DFT results

rhombohedral VMnO3 (No. 148), at 3 GPa by PET-OMat-S (machine-learned potential) → average volume per atom 10.9 Å³/atom